Calculated properties

With DFT (PBEsol), we obtain for niobium tungsten ruthenium carbide (NbWRuC) (P6̄m2, hexagonal) a formation energy from the elements of -0.2 eV per atom.

With HSE06 hybrid DFT, we obtain for Cd5SSe3Te (R3m) (-2.4% uniaxial strain along [11-20]) a computed E_gap of 0.7 eV.

Calculations on sodium thallium tantalum oxide (NaTl₂TaO₄) (Cm, monoclinic) with SevenNet-l3i5 (machine-learned potential) yield a lowest ω_opt(Γ) (< 0 if imaginary) of 35.39 cm^-1.

With DFT (PBEsol), we obtain for calcium magnesium phosphide (CaMg₂P₂) (P3̄m1, trigonal) (-2.4% uniaxial strain along [0001]) a strain energy of 3.420 meV per atom and a uniaxial stress σ (positive in tension) of -2.106 GPa.

Calculations on Zr₅NbAu₂ intermetallic (P4̄m2, tetragonal) with r2SCAN meta-GGA yield an electronic DOS in a window of about ±0.2 eV centered on the Fermi energy of 0.807 states/eV per atom.

With HSE06 hybrid DFT, we obtain for ordered ZnS₀.₈Te₀.₂ (P3m1, trigonal) (-3% uniaxial strain along [1-100]) a unit-cell parameter a of 3.860 Å, a cell parameter along the c axis of 32.44 Å, a crystallographic density Dx of 4.528 g/cm^3, a ⟨dNN⟩ of 2.369 Å, a shortest Te–neighbor distance in the first coordination shell of 2.544 Å and a maximum distance from Te to its first-shell neighbors of 2.649 Å.

Calculations on BaCa4Bi2O2 (Pmm2) with r2SCAN meta-GGA yield a formation energy from the elements of -1.9 eV per atom.

With DFT (PBEsol), we obtain for Ca2FeO3 (P-3m1) (remark: without LO-TO splitting) an ω_max(Γ) of 494 cm^-1.

Calculations on Li₂HfZnIn₂ intermetallic (I4mm, tetragonal) with optB86b-vdW yield a computed E_gap of 0.0 eV.

With AM05, we obtain for barium lanthanum silver fluoride (Ba₂LaAgF₈) (I4/mmm, tetragonal) a computed E_gap of 3.5 eV.

Calculations on ScMnCuPt (F-43m) with MACE-MPA-0 (machine-learned potential) (remark: without LO-TO splitting) yield an ω_max(Γ) of 226 cm^-1.

With rVV10, we obtain for Se2 Si1 (Ibam, orthorhombic) (at 6 GPa) a lowest ω_opt(Γ) (< 0 if imaginary) of 92.86 cm^-1.

With r2SCAN meta-GGA, we obtain for Sr4Se3Te (I4/mmm) a direction-averaged hole mass mh (harmonic mean) of 0.446 m₀.

Calculations on F (Fmmm, orthorhombic) (at 1 GPa) with r²SCAN+D3(BJ) yield a lowest ω_opt(Γ) (< 0 if imaginary) of -72.47 cm^-1.

Calculations on CrB-type ScSi (-3% uniaxial strain along [010]) with HSE06 hybrid DFT yield an electronic DOS in a window of about ±0.2 eV centered on the Fermi energy of 0.404 states/eV per atom, an average Fermi velocity of 5.586 10⁵ m/s, a strain energy of 13.08 meV per atom and a uniaxial stress σ (positive in tension) of -8.044 GPa.

With HSE06+D3(BJ), we obtain for Cl4 La1 Se4 Th1 (C2, monoclinic) a computed E_gap of 0.0 eV.

With r2SCAN meta-GGA, we obtain for PtCu₂Al intermetallic (I4̄m2, tetragonal) a C13 of 170.6 GPa, a C33 of 225.1 GPa, a C44 of 81.09 GPa, a Poisson's ratio (Voigt–Reuss–Hill average) of 0.363, a longitudinal sound speed in the polycrystalline material of 4.805 km/s and a vt (polycrystal) of 2.229 km/s.

With rVV10, we obtain for TiSe3 (P21/m) (remark: without LO-TO splitting) an ω_max(Γ) of 308 cm^-1.

With DFT (PBEsol), we obtain for Au3VSSe3 (R3m) an elastic Debye temperature θD of 169.1 K.

Calculations on ordered ZnS₀.₅Se₀.₅ (P4̄m2, tetragonal) (at 3 GPa) with TM yield a computed E_gap of 2.0 eV.

Calculations on LaAgPt₂Al₂ intermetallic (Cccm, orthorhombic) with WC yield a computed E_gap of 0.0 eV.

With PET-MAD-S 1.6+D3(BJ) (machine-learned potential), we obtain for ordered AuBr₀.₅I₀.₅ (P4̄2₁m, tetragonal) (remark: without LO-TO splitting) an ω_max(Γ) of 228 cm^-1.

With r2SCAN meta-GGA, we obtain for C1 Nb2 Si1 (P6₃/mmc, hexagonal) an electronic DOS in a window of about ±0.2 eV centered on the Fermi energy of 0.325 states/eV per atom.

Calculations on Cs2Cu2Cl2IBr (Amm2) with DFT (PBEsol) yield a mean atomic volume of 30 Å³ per atom.